Formula & Symmetry & Case & Functional & Remark & Surface energy γ [J m-2] \\
\hline
orthorhombic Ag2SO4 & Fddd & (010) surface, 14.2 Å film & SCAN & doubtful: it includes the strain energy of another functional's geometry & 0.40 \\